Calculated properties

## Mo2CoNiGe2 in Pmc2_1
OFR2 results
remark: doubtful: it includes the strain energy of another functional's geometry
energy of mixing from MoCoGe and MoNiGe in the Pnma structure: 9.762 meV/atom